Simulation summary

- orthorhombic Ta5WMo6 (Immm): r2SCAN+rVV10 formation energy -0.19 eV/atom
- monoclinic Li2CdGeSe3Te (Cm): DFT-PBEsol formation energy -0.65 eV/atom
- orthorhombic Y2S2Te (Immm): PET-OMat-S (machine-learned potential) formation energy -1.90 eV/atom
- Heusler MnCo2Sb (Fm-3m): DFT-PBEsol formation energy -0.08 eV/atom
- rhombohedral Ti2ScN (R3m): DFT-r2SCAN formation energy -0.99 eV/atom
- hexagonal Fe4ZnGaN2 (P-6m2): PET-OMat-S (machine-learned potential) (remark: doubtful: it relaxed to a cell whose proportions differ from the given one's by over 8%) formation energy -0.06 eV/atom
- Sc5In4Ga (P4/mmm): OFR2 (remark: doubtful: it includes the strain energy of another functional's geometry) formation energy -0.52 eV/atom
- orthorhombic MgRhCuZn (Pmmm): SevenNet-l3i5 (machine-learned potential) formation energy -0.34 eV/atom
- tetragonal AlPd6Te (P4/mmm): r2SCAN-L formation energy -0.36 eV/atom
- Nb4Ga2BC (P312): DFT-PBEsol formation energy -0.58 eV/atom
- Hg2BeSeTe2 (P3m1): PET-OMat-S (machine-learned potential) formation energy -0.13 eV/atom
- orthorhombic GdScCu4 (Pmna): DFT-r2SCAN (remark: doubtful: it includes the strain energy of another functional's geometry) formation energy -0.19 eV/atom
- triclinic Si2S3Se (P-1), P-1 ordering, 50% unlike pairs: rev-vdW-DF2 formation energy -0.64 eV/atom
- monoclinic IrNiCu5 (Cm): DFT-PBEsol formation energy 0.08 eV/atom
- tetragonal LiZr4TiGe4 (P4/m): DFT-r2SCAN formation energy -0.78 eV/atom
- orthorhombic Sc3S4 (Cmmm): DFT-PBEsol formation energy -2.02 eV/atom
- hexagonal Fe6AlGe (P-6m2), ferromagnetic configuration: DFT-r2SCAN formation energy -0.09 eV/atom
- AgRbLi2Te2 (P4mm): MACE-MPA-0 (machine-learned potential) formation energy -0.78 eV/atom
- hexagonal HfCuZn (P-62m): DFT-r2SCAN formation energy -0.25 eV/atom
- tetragonal Sr2Ag2CoO2Se2 (I4/mmm): DFT-PBEsol formation energy -1.31 eV/atom
- rhombohedral Ta4MoTe10 (R3m): PET-OMAD-S (machine-learned potential) (remark: doubtful: it includes the strain energy of another functional's geometry) formation energy -0.33 eV/atom
- Ba3Zn2Pb2Ge2 (Cm): DFT-HSE06 formation energy -0.52 eV/atom
- rhombohedral NaYIn2Br6 (R3): DFT-HSE06 formation energy -1.53 eV/atom
- tetragonal Sr2PdH4 (I4/mmm): DFT-HSE06 (remark: doubtful: it includes the strain energy of another functional's geometry) formation energy -0.62 eV/atom
- trigonal Mg2PbCl6 (P-31m): DFT-r2SCAN formation energy -1.88 eV/atom
- hexagonal ZrW2AlC2 (P6_3/mmc): SevenNet-l3i5 (machine-learned potential) formation energy -0.27 eV/atom
- Y3Pd2Al7 (R-3m): MACE-MPA-0 (machine-learned potential) formation energy -0.71 eV/atom
- CdSnZn2Te4 (Ama2): DFT-PBEsol formation energy -0.23 eV/atom
- YbPd2Pt (P4/mmm): DFT-HSE06 formation energy -0.65 eV/atom
- Co3Pt2Pd2Ni (P-4m2): revTPSS (remark: doubtful: it includes the strain energy of another functional's geometry) formation energy 0.00 eV/atom
- hexagonal Pt2Zn4GaSi (P-62m): DFT-PBEsol formation energy -0.41 eV/atom
- rhombohedral RbZn4P3 (R-3m): MACE-MPA-0 (machine-learned potential) formation energy -0.30 eV/atom